Simulation summary

Task: estimate the r²SCAN+rVV10 result for ordered In0.5Ga0.5N (space group I-42d, No. 122).
Answer: net magnetization 0.00 Bohr magnetons per atom

Q: What does DFT (r2SCAN) give for TiYB4 (space group P6/mmm, No. 191)?
A: The net magnetization is 0.00 Bohr magnetons per atom.

Q: What does r²SCAN+U give for spinel Fe2MnO4?
A: The net magnetization is 0.71 Bohr magnetons per atom.
Experimentally, it has a saturation moment per atom of 0.714 μB (extrapolated to 0 K).

Task: estimate the DFT (r2SCAN) result for KCs2SbBr6 (space group Fm-3m, No. 225).
Answer: net magnetization 0.00 Bohr magnetons per atom

Q: What does hybrid DFT (HSE06) give for SrBiO3 (space group P21/c)?
A: The net magnetization is 0.00 Bohr magnetons per atom.

Task: estimate the DFT (r2SCAN) result for Mn2Al3Si2 (space group Cm).
Answer: net magnetization 0.00 Bohr magnetons per atom

Q: What does hybrid DFT (HSE06) give for Al8As7P (space group F-43m)?
A: The net magnetization is 0.00 Bohr magnetons per atom.

Task: estimate the DFT (r2SCAN) result for NiHfH3 (space group Cmcm, No. 63).
Answer: net magnetization 0.00 Bohr magnetons per atom

Q: What does DFT (r2SCAN) give for Ga6Fe6Hf (space group Immm, No. 71)?
A: The net magnetization is 1.07 Bohr magnetons per atom.

Task: estimate the DFT (r2SCAN) result for InAlN2 (space group Pna21).
Answer: net magnetization 0.00 Bohr magnetons per atom

Q: What does r²SCAN+rVV10 give for OsSbS (space group P2_1/c, No. 14)?
A: The net magnetization is 0.00 Bohr magnetons per atom.

Task: estimate the DFT (r2SCAN) result for Cs2SO4 (space group Pnma, No. 62).
Answer: net magnetization 0.00 Bohr magnetons per atom

Q: What does DFT (r2SCAN) give for TiVC2 (space group R-3m)?
A: The net magnetization is 0.00 Bohr magnetons per atom.

Task: estimate the r²SCAN+U+rVV10 result for lepidocrocite (FeO2H) (space group Cmc2_1, No. 36).
Answer: net magnetization 0.00 Bohr magnetons per atom

Q: What does DFT (r2SCAN) give for PtLu (space group Pnma, No. 62)?
A: The net magnetization is 0.00 Bohr magnetons per atom.

Task: estimate the r²SCAN+rVV10 result for SiPo (space group R3m, No. 160).
Answer: net magnetization 0.00 Bohr magnetons per atom

Task: estimate the hybrid DFT (HSE06) result for marcasite-type OsP2.
Answer: net magnetization 0.00 Bohr magnetons per atom

Q: What does DFT (r2SCAN) give for Y2ScFeGe3 (space group C2/m)?
A: The net magnetization is 0.00 Bohr magnetons per atom.

Q: What does DFT (r2SCAN) give for Hf3S4 (space group Cmmm)?
A: The net magnetization is 0.00 Bohr magnetons per atom.

Task: estimate the DFT (r2SCAN) result for Gd3As2Te (space group P-3m1, No. 164) (remark: the magnetic order is undecided).
Answer: net magnetization 0.00 Bohr magnetons per atom

Task: estimate the DFT (r2SCAN) result for Rh2LaB2C (space group I4/mmm, No. 139).
Answer: net magnetization 0.00 Bohr magnetons per atom

Q: What does DFT (r2SCAN) give for ZrK2O3 (space group Pnma, No. 62)?
A: The net magnetization is 0.00 Bohr magnetons per atom.

Q: What does DFT (r2SCAN) give for chalcopyrite SnCdP2?
A: The net magnetization is 0.00 Bohr magnetons per atom.

Q: What does r²SCAN+rVV10 give for zinc blende BP?
A: The net magnetization is 0.00 Bohr magnetons per atom.